At the r²SCAN level, Zr2V3Si4 [P21/c] shows a shear modulus of 123 GPa, a Young's modulus of 299 GPa, a Poisson ratio of 0.22, a density of 5.55 g/cm³, a hydrostatic bulk modulus of 176 GPa and a universal anisotropy index of 0.10. According to r²SCAN, Ni3IrGa4 [I4/mmm] has a mean Bader charge (Ni) of -0.27 e, a mean Bader charge (Ir) of -1.17 e and a mean Bader charge (Ga) of 0.50 e. According to r²SCAN, AgIrY2 [Fm-3m] has a unscreened plasma energy of free electrons of 4.96 eV, a lowest plasmon of 10.35 eV, a plasmonic quality −ε1/ε2 at 633 nm of 0.06, a sunlight absorbed by an opaque piece of 43 %, a daylight through a 10 nm film of 41 % and a mean interband ε2 from 800 to 2500 nm of 27. At the r²SCAN level, AlLaNi2 [Pmma] shows a states at the Fermi level per eV per atom of its element (La 5d) of 0.52, a states at the Fermi level per eV per atom of its element (La 4f) of 0.062, a states at the Fermi level per eV per atom of its element (Ni 3d) of 0.33 and a states at the Fermi level per eV per atom of its element (Al 3p) of 0.30. At the r²SCAN+U level, Tl2U3WO12 [P-1] shows a mean Bader charge (Tl) of 0.83 e, a mean Bader charge (U) of 2.96 e, a mean Bader charge (W) of 3.26 e and a mean Bader charge (O) of -1.15 e. At the r²SCAN+rVV10 level, ZnInGaTe2S2 [P1] shows an elastic constant (C45) of 0.1 GPa, an elastic constant (C46) of -0.1 GPa and an elastic constant (C56) of 0.2 GPa. According to r²SCAN+U, BaBiO6Pu [P-31c] has a sizes of spin moments (with spin-orbit coupling, Pu) of 1.17 μB. At the r²SCAN+rVV10 level, As5PSr8 [I-4] shows a states at the Fermi level per eV per atom of its element (Sr 4d) of 0.31, a states at the Fermi level per eV per atom of its element (As 4s) of 0.007, a states at the Fermi level per eV per atom of its element (As 4p) of 1.65 and a states at the Fermi level per eV per atom of its element (P 3p) of 1.25. At the r²SCAN level, CaN6Pu2Sr3 [C2/m] shows a nearest neighbours (Pu–N) of 2.03 Å, a nearest neighbours (Ca–N) of 2.41 Å and a nearest neighbours (Sr–N) of 2.52 Å. At the r²SCAN+rVV10 level, Sr2CuAsP [Pmmn] shows a colour CIELAB (L*) of 60, a colour CIELAB (a*) of -3, a colour CIELAB (b*) of -11 and a colour CIELAB (C*) of 12. At the r²SCAN level, Ge3Sm2Zn6 [P-62m] shows an electrons per atom (filled shells, Sm 5d) of 2.6, a band centre from the Fermi level (filled shells, Sm 5d) of -2.90 eV, an electrons per atom (filled shells, Zn 3d) of 10, a band centre from the Fermi level (filled shells, Zn 3d) of -8.09 eV, an electrons per atom (filled shells, Ge 4s) of 1.5 and a band centre from the Fermi level (filled shells, Ge 4s) of -9.47 eV. At the r²SCAN level, CrSb5Zr10 [I422] shows a volume of 21.9 Å³ per atom. At the r²SCAN level, Be3FeOs2 [P63/mmc] shows a states at the Fermi level of 0.67 per eV per atom. According to r²SCAN, CoLa4Sn8 [Pmm2] has a states at the Fermi level per eV per atom of its element (La 5d) of 0.46, a states at the Fermi level per eV per atom of its element (La 4f) of 0.058, a states at the Fermi level per eV per atom of its element (Co 3d) of 0.66, a states at the Fermi level per eV per atom of its element (Sn 5s) of 0.020 and a states at the Fermi level per eV per atom of its element (Sn 5p) of 0.27. At the HSE06 level, As4Hf2Ni2Rh2Zr [Pm] shows a computed band gap of 0.00 eV. According to r²SCAN+rVV10, In2SnTe4 [I-4] has a computed least direct gap of 0.91 eV and a computed band gap with spin-orbit coupling of 0.43 eV. According to r²SCAN, SrScTiPt2 [I-4m2] has an elastic constant (C11) of 137 GPa, an elastic constant (C12) of 80.4 GPa, an elastic constant (C13) of 74.6 GPa, an elastic constant (C33) of 124 GPa, an elastic constant (C44) of 30.8 GPa and an elastic constant (C66) of 39.7 GPa. According to r²SCAN+U, SrLa4Cr5O15 [C2/m] has a nearest neighbours (Cr–O) of 1.92 Å, a nearest neighbours (La–O) of 2.67 Å and a nearest neighbours (Sr–O) of 2.74 Å. According to r²SCAN+U, Ca3Cu2O6Sr [Cm] has a mean Bader charge (Sr) of 1.54 e, a mean Bader charge (Ca) of 1.56 e, a mean Bader charge (Cu) of 0.97 e and a mean Bader charge (O) of -1.36 e. According to r²SCAN, H10Mg3Na4 [I4/mmm] has a mean electron mass of 0.59 electron masses. According to r²SCAN, Ta4Nb3Mo [P4/mmm] has a mean Bader basin volume (Ta) of 18.0 Å³, a mean Bader basin volume (Nb) of 17.1 Å³ and a mean Bader basin volume (Mo) of 18.3 Å³. According to r²SCAN, BaSrSiO4 [P212121] has a mean electron mass of 0.58 electron masses. At the r²SCAN+rVV10 level, α-lanthanum sesquisulfide shows an elastic constant (C11) of 107 GPa, an elastic constant (C12) of 57.8 GPa, an elastic constant (C13) of 54.3 GPa, an elastic constant (C22) of 143 GPa, an elastic constant (C23) of 52.5 GPa and an elastic constant (C33) of 118 GPa. According to r²SCAN, Ce8S17V [C2/m] has a band centre from the valence band top (filled shells, S 3p) of -2.63 eV.